Computed values

Task: estimate the DFT (r2SCAN) result for BaCaSn (space group P-62m).
Answer: V/N 38.3 Å3/atom

Task: estimate the DFT-PBEsol result for orthorhombic F8 La1 Sb1 (space group #66).
Answer: magnetic moment per atom 0.00 μ_B/atom

Task: estimate the DFT (r2SCAN) result for hexagonal B4 Gd1 Sc1 (space group #191).
Answer: V/N 11.2 Å3/atom

Task: estimate the HSEsol result for trigonal Al2 Mg1 Se4 (space group #164).
Answer: magnetic moment per atom 0.00 μ_B/atom

Task: estimate the DFT (r2SCAN) result for hexagonal As1 Hg1 K1 (space group #194).
Answer: bulk modulus B 30 GPa

Q: What does DFT (r2SCAN) give for cubic Ir1 Ta1 Te1 (space group #216)?
A: The magnetic moment per atom is 0.00 μ_B/atom.

Q: What does r2SCAN+U give for monoclinic F6 Ni1 Tc1 (space group #14)?
A: The V/N is 12.8 Å3/atom.

Task: estimate the DFT (r2SCAN) result for triclinic Ba1 O4 Sb2 (space group #2).
Answer: V/N 18.5 Å3/atom

Q: What does DFT (r2SCAN) give for cubic Cl6 Lu2 Rb1 (space group #225)?
A: The modulus of rigidity (G) is 19 GPa and the elastic modulus (E) is 49 GPa.

Q: What does DFT (r2SCAN) give for monoclinic Ir1 Mn1 O6 Y2 (space group #14)?
A: The theoretical density is 7.62 g/cm³, the formation energy ΔE_cp relative to the most competing phases is 92 meV/atom and the crystal binding energy relative to isolated atoms is 6.21 eV atom⁻¹.

Q: What does r2SCAN+rVV10 with independent particles and HSE06's gap give for YHgBr3 (space group P-3) (gap: HSE06, wavelength: 589, thickness: 500)?
A: The independent-particle electronic dielectric constant is 4.78.

Q: What does DFT-PBE give for cubic perovskite RbHgF3?
A: The magnetic moment per atom is 0.00 μ_B/atom.

Q: What does r2SCAN+U give for monoclinic F7 Li1 Mo2 (space group #12)?
A: The magnetic moment per atom is 0.60 μ_B/atom.

Task: estimate the DFT-PBE result for YZrBO5 (space group C2/c).
Answer: magnetic moment per atom 0.00 μ_B/atom

Q: What does DFT (r2SCAN) give for trigonal Fe1 S2 V1 (space group #164)?
A: The formation energy per atom is -0.87 eV atom⁻¹.

Q: What does HSEsol give for orthorhombic In1 Mg1 P1 Te1 (space group #24)?
A: The calculated smallest valence-to-conduction band separation at the same k-point is 1.70 eV, the theoretical density is 4.30 g/cm³ and the formation energy ΔE_cp relative to the most competing phases is 84 meV/atom.